Simulation summary

r2SCAN predicts that Ca2RuZn3 (R-3m) has a daylight transmittance of a 10 nm film of 22 %, a bandwidth of hyperbolic dispersion of 0.00 eV and an avg. Im ε_inter for λ from 800 to 2500 nm of 33. r2SCAN gives Ca3Al2Si2 (Immm) a daylight transmittance of a 10 nm film of 27 %, a bandwidth of hyperbolic dispersion of 0.37 eV and an avg. Im ε_inter for λ from 800 to 2500 nm of 9.1. r2SCAN predicts that Ca2Ag (C2/m) has a daylight transmittance of a 10 nm film of 57 %, a bandwidth of hyperbolic dispersion of 0.00 eV and an avg. Im ε_inter for λ from 800 to 2500 nm of 33. r2SCAN gives La4IrPtAu2 (P2/m) a daylight transmittance of a 10 nm film of 50 %, a bandwidth of hyperbolic dispersion of 0.00 eV and an avg. Im ε_inter for λ from 800 to 2500 nm of 27.